First-principles data

With r2SCAN meta-GGA, we obtain for Pd6MnV (space group P4/mmm, tetragonal) a worst-axis ρ_0λ of 26.6 ×10⁻¹⁶ Ω m².
Calculations on CrV11B8 (space group P2/m, monoclinic) with r2SCAN meta-GGA (remark: metallic, and in good metals electrons carry most of the heat) yield a Pugh's ratio B/G of 1.23, a longitudinal sound velocity v_L of 9.77 km s⁻¹, a sound velocity v_T (shear mode) of 6.10 km s⁻¹, a Debye velocity of 6.72 km s⁻¹, a Debye temperature T_D of 939 K and a κ_min of 2.7 W/mK.